DFT results

formula	case	functional	remark	result
hydroxylated monoclinic HfO2(-111), with 2.3 terminal OH and 2.3 bridging OH per nm²	surface O atom (bonded to 3 Hf, and to Si of the adsorbate; 1.3 Å below the adsorbate-free surface's top heavy atom) beside the adsorbed product of the step O-H* + Si(nPr)(OMe)3 → O-Si(nPr)(OMe)2* + MeOH, coverage 0.76 per nm²	r2SCAN ΔSCF on r2SCAN+rVV10 geometries	its lab check passed, but had no case like this; the product may have lower forms	EB(O 1s) (adsorbate-free surface E_vac = 0, calibrated to one experimental line) 535.40 eV; O 1s core-level shift with respect to the substrate line 0.20 eV; initial-state contribution to the O 1s core-level shift relative to the substrate peak -0.16 eV; core-hole screening contribution to the O 1s BE shift relative to the substrate signal 0.36 eV
α-cristobalite SiO2(101) slab with single (Q3) silanols at a coverage of 4.9 nm⁻²	O atom (in C12H29HfO4; bonded to C and Hf; one of 3 alike) of reacted Hf(OiPr)4 (turned into C12H29HfO4 (with H from the slab, on O)), adsorbed at an areal density of 0.61/nm²	r2SCAN ΔSCF on r2SCAN+rVV10 geometries	its lab check passed, but had no case like this; other products may be lower	EB(O 1s) (adsorbate-free surface E_vac = 0, calibrated to one experimental line) 536.03 eV; O 1s core-level shift with respect to the substrate line -1.94 eV; initial-state contribution to the O 1s core-level shift relative to the substrate peak -1.25 eV; core-hole screening contribution to the O 1s BE shift relative to the substrate signal -0.69 eV
hydroxyl-terminated α-Al2O3(0001) at a bridging OH coverage of 15.3 nm⁻²	O atom (in C2H7OSi; bonded to H and Si; accepting an H bond from O, donating an H bond to O) of the adsorbed product of the step O-SiMe2(NMe2)* + H2O → O-SiMe2(OH)* + HNMe2 (earlier: SiMe2(NMe2)2 binds at O-H and loses NMe2 as HNMe2), adsorbed at an areal density of 0.73/nm²	PBEsol ΔSCF on r2SCAN+rVV10 geometries	its lab check passed, but had no case like this; the product may have lower forms	EB(O 1s) (adsorbate-free surface E_vac = 0, calibrated to one experimental line) 536.11 eV; O 1s core-level shift with respect to the substrate line 1.77 eV
clean m-ZrO2(-111)	O atom (bonded to Mo, and to Zr of the surface) of intact adsorbed MoO2Cl2, adsorbed at an areal density of 0.75/nm²	HSE06 ΔSCF on r2SCAN+rVV10 geometries	its lab check passed, but had no case like this; at best metastable, as a reacted form is lower	EB(O 1s) (adsorbate-free surface E_vac = 0, calibrated to one experimental line) 535.81 eV; O 1s core-level shift with respect to the substrate line 0.63 eV
Si(100)-(2×1):H,OH with one of each on every dimer and all OH along the same edge of the row	O atom (in C5H8O2; bonded to H and C; accepting an H bond from O, donating an H bond to O) of reacted acetylacetone (enol) (inserted into a surface Si-Si bond), adsorbed at an areal density of 0.85/nm²	HSE06 ΔSCF on r2SCAN+rVV10 geometries	other products may be lower	EB(O 1s) (adsorbate-free surface E_vac = 0, calibrated to one experimental line) 537.59 eV
Mo(110) (clean surface)	O atom (in C5MoO5; bonded to C; one of 2 alike) of the adsorbed product of the step Mo(CO)6 → Mo(CO)5* + CO*, adsorbed at an areal density of 0.89/nm²	r2SCAN ΔSCF on r2SCAN+rVV10 geometries	its lab check passed, but had no case like this; the product may have lower forms	binding energy of the O 1s photoemission line (zero at the Fermi level, calibrated using one measured line) 532.42 eV
gaseous tricarbonyl(nitrosyl)cobalt (Co(CO)3(NO))	O atom (bonded to N), isolated-molecule calculation	PBEsol ΔSCF on r2SCAN+rVV10 geometries	-	O 1s XPS binding energy on the vacuum scale with single-line experimental calibration 540.39 eV; oxygen 1s core-electron binding energy shift (ΔCEBE) from O bonded to 2 H in gaseous H2O 0.49 eV
Ir(111) (clean surface)	O atom (in CO; bonded to C; one of 2 alike) of reacted CoCp(CO)2 (split into C5H5Co (on Ir) and 2 × CO (on Ir)), adsorbed at an areal density of 0.98/nm²	PBEsol ΔSCF on r2SCAN+rVV10 geometries	its lab check passed, but had no case like this; other products may be lower	binding energy of the O 1s photoemission line (zero at the Fermi level, calibrated using one measured line) 532.25 eV
amorphous HfO2 between TaN(001) electrodes with 4.8 more O per nm²	O atom (bonded to 2 Ta at 2.16 to 2.23 Å and 2 Hf at 2.22 to 2.31 Å; 1.8 Å from the defect's centre; 1.9 Å into the amorphous HfO2 from the electrode's outer plane) at an O vacancy (2.0 Å into the amorphous HfO2 from the electrode's outer plane) in a stack	LAK ΔSCF on r2SCAN geometries	atoms' shifts narrowly missed their lab check; one small model of the interface; the stack has a lower, rebuilt form; includes a wider rearrangement of the stack; atoms move off their sites; a lower structure may be missing; the oxide's binding energies are probably too high	oxygen 1s photoelectron binding energy Eb below the Fermi level, calibrated to one experimental reference line 530.70 eV
am-InGaZnO4 with a surface OH concentration of 6.9 per nm²	surface O atom (bonded to H, and to Zr of the adsorbate; accepting an H bond from O, donating an H bond to O; 1.5 Å below the adsorbate-free surface's top heavy atom) beside the adsorbed product of the step O-Zr(NEtMe)3* + H2O → O-Zr(NEtMe)2(OH)* + HNEtMe (earlier: Zr(NEtMe)4 binds at O-H and loses NEtMe as HNEtMe), adsorbed at an areal density of 0.86/nm²	HSE06 ΔSCF on r2SCAN+rVV10 geometries	its lab check passed, but had no case like this; one small patch, and a learned potential made the glass; the surface is metastable, as it has a lower form; the product may have lower forms	EB(O 1s) (adsorbate-free surface E_vac = 0, calibrated to one experimental line) 535.55 eV; O 1s core-level shift with respect to the substrate line 1.01 eV
TiN(001)–monoclinic HfO2(010)–TiN(001) sandwich structure	O atom (bonded to 3 Hf at 2.01 to 2.25 Å; 2.8 Å from the defect's centre; 3.0 Å into the monoclinic HfO2(010) from the electrode's outer plane) at a Ti vacancy (in the electrode's outer plane) in a stack	r2SCAN ΔSCF	atoms' shifts narrowly missed their lab check; one small model of the interface; the stack has a lower, rebuilt form; the oxide's binding energies are probably too high	oxygen 1s photoelectron binding energy Eb below the Fermi level, calibrated to one experimental reference line 530.25 eV
bare TiN(100)	O atom (bonded to H and C, and to Ti of the surface; donating an H bond to N) of intact adsorbed BuOH, coverage 0.86 per nm²	RPBE ΔSCF on r2SCAN+rVV10 geometries	its lab check passed, but had no case like this; the hole is probably overscreened in this small cell	binding energy of the O 1s photoemission line (zero at the Fermi level, calibrated using one measured line) 534.16 eV
bare (0001) β-Si3N4	O atom (bonded to 2 Si of the surface) of adsorbed atomic O, adsorbed at an areal density of 0.67/nm²	HSE06 ΔSCF on r2SCAN+rVV10 geometries	its lab check passed, but had no case like this; the surface is metastable, as it has a lower form; a bond of the surface opens	EB(O 1s) (adsorbate-free surface E_vac = 0, calibrated to one experimental line) 537.21 eV
hydroxyl-terminated MgO(111) with 13.1 bridging OH groups per square nanometer	surface O atom (bonded to H and 3 Mg, and to Al of the adsorbate; donating 2 H bonds to O; 0.3 Å above the adsorbate-free surface's top heavy atom) beside intact adsorbed AlMe2Cl, adsorbed at an areal density of 1.09/nm²	HSE06 ΔSCF on r2SCAN+rVV10 geometries	its lab check passed, but had no case like this	EB(O 1s) (adsorbate-free surface E_vac = 0, calibrated to one experimental line) 534.94 eV; O 1s core-level shift with respect to the substrate line 2.85 eV
bare Ru(0001)	O atom (in C9H10O3Ru; bonded to C and Ru) of reacted tricarbonyl(2,3-dimethylbutadiene)ruthenium (split into C8H10O2Ru (on Ru) and CO (on Ru)), coverage 0.99 per nm²	r2SCAN ΔSCF on r2SCAN+rVV10 geometries	its lab check passed, but had no case like this; other products may be lower	binding energy of the O 1s photoemission line (zero at the Fermi level, calibrated using one measured line) 530.56 eV
TiN(001)/a-Al2O3/TiN(001) stack with 5.2 extra O atoms per nm²	O atom (bonded to 2 Al at 1.83 to 1.89 Å and 1 La at 2.39 Å; bonded to the added La; 4.2 Å into the amorphous Al2O3 from the electrode's outer plane) at La on Al's site (3.6 Å into the amorphous Al2O3 from the electrode's outer plane) in a stack	LAK ΔSCF on r2SCAN geometries	atoms' shifts narrowly missed their lab check; one small model of the interface; the stack has a lower, rebuilt form; includes a wider rearrangement of the stack; atoms move off their sites; the oxide's binding energies are probably too high	oxygen 1s photoelectron binding energy Eb below the Fermi level, calibrated to one experimental reference line 529.85 eV